First-principles data

At the HSE06 hybrid DFT level, N incorporated on the Se sublattice in SiAs4Se8 (F-43m, cubic) (16e (0.12, 0.12, 0.12)) shows a (0/-) CTL above the VBM of 0.01 eV and a (0/-) CTL below the CBM of 1.02 eV.
According to r2SCAN+rVV10 with HSE06 band edges, F incorporated on the Te sublattice in wurtzite MgTe (P63mc, hexagonal) (remark: further charges may be stable) has a (+/-) CTL above the VBM of 2.47 eV and a (+/-) CTL below the CBM of 0.90 eV.
At the r2SCAN with HSE06 band edges level, Br on Se's site in RuAsSe (P21) (site 2a at 0.35 0.88 0.88) (remark: further charges may be stable) shows a (+/0) CTL above the VBM of 1.43 eV and a (+/0) CTL below the CBM of 0.26 eV.
At the r2SCAN+rVV10 with HSE06 band edges level, a Se vacancy in cinnabar-type HgSe (remark: further charges may be stable) shows a (2+/0) CTL above the VBM of 0.52 eV and a (2+/0) CTL below the CBM of 0.91 eV.
At the r2SCAN+rVV10 with HSE06 band edges level, Br incorporated on the Te sublattice in Cs2Te3 (Cmc21, orthorhombic) (site 8b, x/a = 0.25, y/b = 0.33, z/c = 0.85) shows a (+/0) CTL above the VBM of 0.66 eV, a (+/0) CTL below the CBM of 0.51 eV, a (0/-) CTL above the VBM of 0.98 eV and a (0/-) CTL below the CBM of 0.18 eV.
According to r2SCAN with HSE06 band edges, a Mg vacancy in MgAl2SiN4 (I-42m, tetragonal) (remark: further charges may be stable) has a (-/2-) CTL above the VBM of 2.54 eV and a (-/2-) CTL below the CBM of 1.94 eV.
At the HSE06 hybrid DFT level, N on Te's site in LaCuTeS (P21/c) shows a (0/-) CTL above the VBM of 0.01 eV and a (0/-) CTL below the CBM of 1.05 eV.
At the r2SCAN+rVV10 with HSE06 band edges level, a native In interstitial in AgIn5Se8 (P-42m, tetragonal) (remark: further charges may be stable) shows a (3+/2+) CTL above the VBM of 1.04 eV, a (3+/2+) CTL below the CBM of 0.14 eV, a (2+/+) CTL above the VBM of 1.12 eV, a (2+/+) CTL below the CBM of 0.06 eV, a (+/0) CTL above the VBM of 1.17 eV and a (+/0) CTL below the CBM of 0.02 eV.
At the r2SCAN with HSE06 band edges level, a Se vacancy in Cd2OSe (I-42d, tetragonal) (remark: further charges may be stable) shows a (2+/+) CTL above the VBM of 0.80 eV, a (2+/+) CTL below the CBM of 0.03 eV, a (+/0) CTL above the VBM of 0.83 eV and a (+/0) CTL below the CBM of 0.01 eV.
At the r2SCAN with HSE06 band edges level, interstitial H in Bi4Ta2O11 (P-1) shows a (+/-) CTL above the VBM of 3.17 eV and a (+/-) CTL below the CBM of 0.88 eV.
At the HSE06 hybrid DFT level, W incorporated on the Al sublattice in w-AlN (remark: further charges may be stable) shows a (0/-) CTL above the VBM of 4.63 eV, a (0/-) CTL below the CBM of 0.97 eV, a (-/3-) CTL above the VBM of 5.53 eV and a (-/3-) CTL below the CBM of 0.07 eV.
At the DD-RSH-CAM level, a Cu vacancy in C6H5Cu2N5 (P21/c, monoclinic) (4e (0.02, 0.07, 0.09)) shows a (+/0) CTL above the VBM of 0.11 eV, a (+/0) CTL below the CBM of 4.77 eV, a (0/-) CTL above the VBM of 3.26 eV and a (0/-) CTL below the CBM of 1.62 eV.
According to HSE06 hybrid DFT, Mg on the Zr site in Mg4ZrN4 (P-1, triclinic) has a (3+/2+) CTL above the VBM of 0.19 eV, a (3+/2+) CTL below the CBM of 2.21 eV, a (2+/-) CTL above the VBM of 0.88 eV, a (2+/-) CTL below the CBM of 1.53 eV, a (-/2-) CTL above the VBM of 1.28 eV and a (-/2-) CTL below the CBM of 1.13 eV.
According to r2SCAN with HSE06 band edges, Zr on the Hf site in ordered Hf0.25Zr0.75O2 (P1, triclinic) (remark: further charges may be stable) has a (2+/0) CTL above the VBM of 0.53 eV and a (2+/0) CTL below the CBM of 5.01 eV.
At the DD-RSH-CAM level, Cl on O's site in LiC2O2 (C2/m) (site 4h at 0 0.26 0.5) (remark: further charges may be stable) shows a (+/0) CTL above the VBM of 2.88 eV, a (+/0) CTL below the CBM of 2.68 eV, a (0/-) CTL above the VBM of 4.29 eV and a (0/-) CTL below the CBM of 1.26 eV.
According to HSE06 hybrid DFT, Cl incorporated on the O sublattice in BiO(NO3) (Pcca, orthorhombic) (4c position, (x, y, z) = (0, 0.51, 0.25)) (remark: further charges may be stable) has a (+/-) CTL above the VBM of 2.29 eV and a (+/-) CTL below the CBM of 1.81 eV.
According to r2SCAN+rVV10 with HSE06 band edges, a Ga vacancy in Cu3Ga3Te4Se2 (C2, monoclinic) (4c position, (x, y, z) = (0.21, 0.99, 0.47)) (remark: further charges may be stable) has a (2-/3-) CTL above the VBM of 0.51 eV and a (2-/3-) CTL below the CBM of 0.80 eV.
At the r2SCAN with HSE06 band edges level, F incorporated on the Se sublattice in CuBSeS (Cc, monoclinic) shows a (+/0) CTL above the VBM of 1.35 eV, a (+/0) CTL below the CBM of 1.03 eV, a (0/-) CTL above the VBM of 1.57 eV and a (0/-) CTL below the CBM of 0.80 eV.
According to r2SCAN meta-GGA, Al incorporated on the Hf sublattice next to La incorporated on the Hf sublattice in ordered Hf0.5Zr0.5O2 (Pc, monoclinic) (atomically ordered alloy) (remark: the host may rearrange around Al_Hf–La_Hf(0)) has a (0/2-) CTL above the VBM of 0.78 eV.
At the r2SCAN+rVV10 with HSE06 band edges level, Br incorporated on the Te sublattice in InTe (R3m, rhombohedral) (Wyckoff position 3a (0, 0, 0.28)) shows a (+/-) CTL above the VBM of 0.66 eV and a (+/-) CTL below the CBM of 0.35 eV.
At the r2SCAN with HSE06 band edges level, interstitial Bi in BaBi2O6 (P-31m) (remark: further charges may be stable) shows a (3+/+) CTL above the VBM of 2.18 eV and a (3+/+) CTL below the CBM of 0.64 eV.
At the PBE0 level, N incorporated on the O sublattice next to a native Ga interstitial in monoclinic Ga2O3 shows a (2+/0) CTL above the VBM of 4.54 eV.
At the HSE06 hybrid DFT level, F incorporated on the Se sublattice in Al2GeSe (I-42d, tetragonal) shows a (+/-) CTL above the VBM of 1.08 eV and a (+/-) CTL below the CBM of 0.74 eV.
According to HSE06 hybrid DFT, Sr incorporated on the Ag sublattice in AgGaSiSe4 (I-4, tetragonal) has a (+/-) CTL above the VBM of 2.12 eV and a (+/-) CTL below the CBM of 0.52 eV.
According to r2SCAN with HSE06 band edges, a native Sn interstitial in Mg2SnS4 (Pnma, orthorhombic) (remark: further charges may be stable) has a (4+/3+) CTL above the VBM of 0.61 eV, a (4+/3+) CTL below the CBM of 2.63 eV, a (3+/2+) CTL above the VBM of 0.74 eV, a (3+/2+) CTL below the CBM of 2.51 eV, a (2+/0) CTL above the VBM of 2.00 eV and a (2+/0) CTL below the CBM of 1.24 eV.
According to r2SCAN with HSE06 band edges, a La vacancy in double perovskite La2MgTiO6 (remark: further charges may be stable) has a (2+/+) CTL above the VBM of 0.95 eV, a (2+/+) CTL below the CBM of 3.99 eV, a (+/2-) CTL above the VBM of 1.08 eV, a (+/2-) CTL below the CBM of 3.86 eV, a (2-/3-) CTL above the VBM of 1.24 eV and a (2-/3-) CTL below the CBM of 3.70 eV.
According to HSE06 hybrid DFT, a native Ge interstitial in type-II clathrate Ge (remark: further charges may be stable) has a (2+/0) CTL above the VBM of 1.18 eV and a (2+/0) CTL below the CBM of 0.24 eV.
At the HSE06 hybrid DFT level, P incorporated on the S sublattice in IrS2 (Pnma, orthorhombic) (4c position, (x, y, z) = (0.26, 0.25, 0.68)) shows a (0/-) CTL above the VBM of 0.05 eV and a (0/-) CTL below the CBM of 1.08 eV.
At the HSE06 hybrid DFT level, a native Cd interstitial in ordered Hg0.25Cd0.75Se (P-43m, cubic) (remark: further charges may be stable) shows a (2+/+) CTL above the VBM of 1.04 eV, a (2+/+) CTL below the CBM of 0.03 eV, a (+/0) CTL above the VBM of 1.07 eV and a (+/0) CTL below the CBM of 0.00 eV.
At the DD-RSH-CAM level, Sb on the Se site in BaSb2Se4 (P21/c, monoclinic) (4e (0.4, 0.08, 0.4)) (remark: further charges may be stable) shows a (2+/+) CTL above the VBM of 0.18 eV, a (2+/+) CTL below the CBM of 1.55 eV, a (+/-) CTL above the VBM of 0.65 eV and a (+/-) CTL below the CBM of 1.08 eV.
According to r2SCAN with HSE06 band edges, Cl incorporated on the O sublattice in LaAsO4 (I41/a, tetragonal) has a (+/-) CTL above the VBM of 4.01 eV and a (+/-) CTL below the CBM of 2.26 eV.
According to HSE06 hybrid DFT, a native Cu interstitial in Cu2MgO4 (I41/a, tetragonal) (remark: further charges may be stable) has a (2+/+) CTL above the VBM of 1.40 eV and a (2+/+) CTL below the CBM of 0.72 eV.